Simulation summary

- bulk GaF3 (R-3c), etch reaction GaF3(s) + CF3COOH(g) → GaF2(CF3COO)(g) + HF(g): HSE06-D3(BJ)//r2SCAN+rVV10 (remark: only r2SCAN+rVV10 has a lab check's verdict) overall reaction energy per atom removed 2.22 eV
- La_Hf + V_O complex at the (110)-plane 180° domain wall in Pca2₁ orthorhombic Hf0.5Zr0.5O2, tetragonal mode reversed, polar layers unshifted, cations ordered in alternating (001) planes, net defect charge +1, positions (0, 0, 0) and (0.25, -0.25, -0.25) in the non-polar parent unit cell, O site with CN = 3, 74 Å² of wall per defect pair: PBEsol on r2SCAN+rVV10 geometries (remark: not checked against measurements; the defect changes its form as the wall passes; a layer can be half reversed, so the wall's places are only nominal; the wall slides freely from some places; the wall is held partway through a step, so it depends on the defects' spacing; uncorrected for its images' field, which can attract the wall) binding energy to the wall (positive if they attract) 0.627 eV
- substitutional Ti (for Al) at the Al3Sc/wurtzite-AlN (111)/(000-1) coincidence interface, AlN N-terminated, area per solute 1.16 nm², supercell with 4:13 surface cells, rotation angle 13.9°, in-plane strains in AlN of 3.2% and 3.2%: DFT-r2SCAN (remark: this method missed its lab check; an idealized interface, with no sites tried inside the AlN; the conductor would break within itself first; the fracture surfaces are metastable) Rice-Wang change in the work of separation per solute atom (negative if embrittling) (solute on the Al3Sc fracture surface) 0.57 eV, change in the work of separation per area (solute on the Al3Sc fracture surface) 0.08 J/m²
- Si₂Ge≡Ge• centre near the SiO2/relaxed Si0.25Ge0.75(001) interface, 1.4 Å into the Si0.25Ge0.75 from interface 1, total charge 0, reaction: Ge• + NH3 → Ge-NH2 + H: RPBE (remark: one path at one site in one model; the released atom ends up bonded, not free; an end point may not be fully relaxed; not checked against measurements) energy of the transition state relative to the neutral dangling bond alone and NH3 in the gas 2.39 eV
- HfO2 (Pca21), Ta on Hf's site next to interstitial H, charge -3, spin 1/2, about C1 symmetry, nucleus: Hf with 7 O at 2.04 to 2.27 Å, 3.47 Å from the atom with the most spin: DFT-HSE06 (remark: hardly checked against measurements for such a metal; the electron may be partly the host's own; the isotropic part lacks core polarization) isotropic ¹⁷⁷Hf hyperfine coupling a 15.5 MHz, axial ¹⁷⁷Hf hyperfine coupling b (A∥ = a + 2b) 0.24 MHz
- amorphous InZnO_x (In/Zn = 1/2), O atom (bonded to 1 In and 2 Zn; 2.90 Å from the defect) at an O vacancy with one H 2.6 Å away (charge -1; as H on metal; the missing O was bonded to 2 In and 1 Zn; the metals nearest to the vacant site are Zn at 1.7 Å, In at 1.7 Å, In at 1.9 Å, In at 3.2 Å and Zn at 3.7 Å): LAK on r2SCAN geometries (remark: such values missed their lab check; a learned potential made the glass; metals trap two of the electrons, and in HSE06 such forms are almost never as stable as charge +1) quadrupole coupling C_Q of ¹⁷O 2.93 MHz
- BN (#216), carbon substitutional on boron adjacent to a silicon substitutional on boron, ground-state configuration in each charge state: DFT-r2SCAN (remark: the pair may not be bound; not checked against measurements) transition level above valence band (+2/0) 3.17 eV, pressure coefficient of the transition level's height above the valence band (+2/0) 7 meV/GPa, pressure coefficient of the transition level's depth below the conduction band (+2/0) -3 meV/GPa
- Ru2Al3 (#139), germanium substitutional on aluminum, most favorable crystallographically distinct site, rich conditions limited only by the pure elements or spontaneous vacancies, no other intermetallics or compounds included: PBEsol on r2SCAN geometries (remark: not checked against measurements) solution energy (Ru-rich, Ge from bulk Ge) -0.79 eV, solution energy (Al-rich, Ge from bulk Ge) 0.33 eV
- single interstitial La atom in a-Zr2Al2O7, ε_F = E_g/2, referenced to the VBM: PBEsol on r2SCAN geometries (remark: not checked against measurements; a learned potential made the glass) most stable charge state 3 e
- Mg_W substitutional defect at the (114) symmetric [1-10]-tilt grain boundary in C11b WSi2, Γ = 1/0.82 atoms/nm²: RPBE (remark: not checked against measurements) segregation energy from a substitutional site in bulk WSi2 (negative if bound) (most stable site) -1.24 eV
- wurtzite ZnO(10-10), hydroxylated with 3.0 nm⁻² terminal OH, 3.0 nm⁻² bridging OH and 3.0 nm⁻² H2O, reaction O-H* + SiH2(NEt2)2 → O-SiH2(NEt2)* + HNEt2 (first ligand exchange), 1.34 nm² simulation cell: r2SCAN+rVV10 (remark: not checked against measurements) adsorption energy before reaction (negative if bound) -0.89 eV, reaction energy (from the separated reactants to the separated products) 0.15 eV, reaction energy (from the separated reactants to the separated products, at the best site found) -1.02 eV
- NH2/NH-terminated β-Si3N4(0001) (6.0 and 6.0 nm⁻², respectively), reaction N-H* + B(OMe)3 → N-B(OMe)2* + MeOH (first ligand exchange), computational cell spanning 1.50 nm^2: r2SCAN+rVV10 zero-point correction to the activation barrier (from the adsorbed state) -0.10 eV, zero-point correction to the transition-state energy (relative to the separated reactants) -0.09 eV, zero-point correction to the adsorption energy before reaction 0.01 eV, zero-point correction to the reaction energy (from the separated reactants to the separated products) -0.04 eV